| crystal | case | functional | remark | result |
|---|---|---|---|---|
| amorphous InGaZnO_x (In/Ga/Zn molar ratio 10/1/1) | O atom (bonded to 2 In and 1 Ga; 3.97 Å from the defect) at interstitial H (charge -1; as a hydroxyl; nearest metals In at 2.6 Å, In at 2.6 Å, In at 2.6 Å, In at 2.7 Å and In at 3.4 Å) | HSE06 on r2SCAN geometries | such values missed their lab check; a learned potential made the glass; it may ionize in a larger cell; metals trap two of the electrons, and in HSE06 such forms are almost never as stable as charge +1 | C_Q(¹⁷O) 4.83 MHz |
| low-density amorphous structure of InGaZnO4 at 5.53 grams per cubic centimetre | O atom (bonded to 1 In, 1 Ga and 1 Zn at 1.84 to 2.17 Å), defect-free, quenched sample 2 | LAK on r2SCAN geometries | such values missed their lab check; a learned potential made the glass | C_Q(¹⁷O) 5.39 MHz |
| amorphous ternary oxide containing gallium and zinc in a mole ratio of 1 to 5 | O atom (bonded to 1 Ga and 2 Zn; 3.74 Å from the defect) at an O vacancy holding one H (charge +1; as H on metal; the missing O was bonded to 1 Ga and 3 Zn; nearest metals Zn at 1.5 Å, Zn at 2.1 Å, Zn at 2.1 Å, Ga at 2.4 Å and Zn at 3.4 Å) | LAK on r2SCAN geometries | such values missed their lab check; a learned potential made the glass | C_Q(¹⁷O) 4.93 MHz |
| amorphous InGaZnO_x (In/Ga/Zn molar ratio 1/1/4) | O atom (of a hydroxyl; neighbours Zn at 2.16 Å (which has 5 O), In at 2.20 Å (6 O), In at 2.26 Å (6 O); H at 0.977 Å; 0.98 Å from the defect) at interstitial H (charge +1; as a hydroxyl; nearest metals Zn at 2.5 Å, Zn at 2.5 Å, In at 2.6 Å, Zn at 2.7 Å and In at 2.7 Å) | LAK on r2SCAN geometries | such values missed their lab check; a learned potential made the glass; includes a lasting rearrangement of the glass | C_Q(¹⁷O) -5.98 MHz; quadrupole asymmetry parameter η 0.48 |